Computed values

optB88-vdW//rev-vdW-DF2 gives the reaction TaH3(NH3)Cp2* → TaH3Cp2* + NH3* on N-terminated ε-TaN(10-11) (remark: this method puts whole depositions too far uphill; an adsorbate's ring lies on the surface, and has nearly left its metal) a reaction energy E_rxn, non-interacting separate adsorbates of -1.57 eV.
harmonic transition-state theory on optB88-vdW//rev-vdW-DF2 gives the reaction Ru(CH3)Cp(CO)2* → Ru(CH3)Cp(CO)* + CO* on Ru(0001) precovered with 10.1 O per nm² (1.59 nm² cell) (remark: the same calculation in rev-vdW-DF2 missed its lab check on clean surfaces' barriers; may be too fast, as any rise to the separated fragments isn't counted) a log10(k_f/s⁻¹) at 200 °C of 11.4, a log10(k_f/s⁻¹) at 300 °C of 11.8, a log10(k_f/s⁻¹) at 400 °C of 12.0 and a log10 of the reactive sticking coefficient at 300 °C, neglecting site blocking by the layer of 0.0.
r2SCAN with semicore states predicts that an O atom (bonded to 1 Ga and 2 Zn at 1.84 to 1.94 Å) in Ga-Zn-O in the amorphous phase (Ga:Zn at. ratio 1:5) (defect-free, quenched sample 3) (remark: such values missed their lab check; a learned potential made the glass; the sign means little, as η is near 1) has a NQCC C_Q for ¹⁷O of -4.34 MHz.
r2SCAN + one-dimensional multiphonon theory with HSE06 coupling gives the Sc-vacancy pair (ScAl–VAl) in wurtzite AlN (P6_3mc) (net spin 3 μB at charge 0 and 2 μB at charge -1) (remark: the spin is unsure; other routes probably dominate; depends on where the coupling is taken; such values missed their lab check badly, and real capture can be far faster) a hole trapping cross-section at 300 K, direct multiphonon mechanism, trap charge -1 before capture of 5.6e-16 cm².
LAK on r2SCAN geometries gives AlAs (F-43m) at a substitutional Ge doping level of 6.8×10²⁰ cm⁻³ (As-site dopant fraction x = 3.12%) (periodic array of neutral dopants, at the undoped r2SCAN lattice, no spin-orbit coupling) (remark: not checked against measurements) an E_V − E_F of 0.112 eV and an ε_c − ε_F of 2.123 eV.
r2SCAN-D4/SMD//B3LYP-D4 gives the aqueous oxidation of the Si-Ge bond of Si(GeH3)3-GeH3 (a cluster model of SiGe) by ClO⁻ (3 further explicit waters, etchant at 1 mol/L, one-step oxidation) (remark: this method missed its lab check; the change with temperature is unreliable; only the oxidant's O transfer was searched, and its Cl transfer may be much faster; ωB97M-V's barriers for Ge and SiGe are far above those from measured etch rates) a log10 of the reaction rate per bond in 1/s from the Eyring equation at 80 °C with 1 M etchant of 5.0.
ωB97M-V/SMD//B3LYP-D4 gives the formation of HCl and GeH(SiH3)2(OSiH3) from HOCl and GeH(SiH3)3 in aqueous solution (undissociated molecules at 1 mol/L in pure water, no explicit solvent) (remark: checked against only a few measurements) a change in Gibbs energy on reaction at 25 °C of -325.8 kJ/mol and a ΔE_rxn (electronic) of -328.2 kJ/mol.
RPBE on r2SCAN+rVV10 geometries gives a shorted capacitor of polar (Pca21) Hf0.5Zr0.5O2 (111) between Ir(111) electrodes (6 cation planes thick, ordered alloy, fcc Ir strained to fit the film, abrupt single-domain model, polarization counted from cubic fluorite, with 1/2 O added for each outermost cation at its top interface, polarized toward the top interface) (remark: not checked against measurements) a change in electron barrier height at the top interface relative to the stoichiometric interface of 0.31 eV.
HSE06-D3//r2SCAN+rVV10 gives MoF6 on the unpassivated (111) face of bixbyite-phase Y2O3 (coverage 0.52 per nm², intact) (remark: not checked against measurements; at best metastable, as a reacted form is lower in r2SCAN+rVV10) an adsorption energy, negative when adsorption is favourable of -3.30 eV.
DD-RSH-CAM predicts that Y on Al's site in rhombohedral LaAlO3 (R-3c) has a zero-phonon energy for electron capture at a centre of charge +1 of 5.32 eV, a lattice relaxation energy for electron capture by the +1 charge state of 1.47 eV, a mean phonon energy ħω for electron capture at q = +1 of 64 meV, a lower bound on the Huang–Rhys factor S for electron capture in charge state +1 of 23.1, a classical activation energy for non-radiative electron capture by a centre of charge +1 of 2.51 eV and an emission peak energy for radiative electron capture in charge state +1 of 3.85 eV.
HSE06 on r2SCAN geometries gives a metal with a share of the trapped electrons at an O vacancy holding one H (charge -1; with two electrons trapped on metals) in amorphous phase of InGaZnO4 (3 K/ps quench) (remark: such values missed their lab check, which had only other elements; a learned potential made the glass; some sites may ionize in a larger cell; some sites include a lasting rearrangement of the glass; most sites are probably less stable than at charge +1) a mean absolute ¹¹⁵In NQCC (C_Q) for 23 sites occupied by In of 267 MHz, a lowest absolute value of C_Q(¹¹⁵In) across 23 sites occupied by indium of 125 MHz, a max. absolute ¹¹⁵In QCC (C_Q, 23 In sites) of 440 MHz, a standard deviation (1σ) of the magnitude of the ¹¹⁵In quadrupolar coupling constant C_Q over 23 In sites of 97 MHz, an absolute value of C_Q(¹¹⁵In), averaged over the 6 sites with 3-fold oxygen coordination of 351 MHz and an absolute value of C_Q(¹¹⁵In), averaged over the 6 sites with 4-fold oxygen coordination of 254 MHz.
HISS gives an O vacancy near the interface of ZrO2/SiO2 on the Si(001) substrate (0.4 Å into the amorphous SiO2 from interface 3, the second interface of SiO2 with ZrO2, at a site bonded to 1 Si + 2 Zr, Fermi level at the VBM of Si, against O2 molecules) (remark: one site in one model; not converged with the cell's size; not checked against measurements) an E_form(q = +1) of 6.72 eV.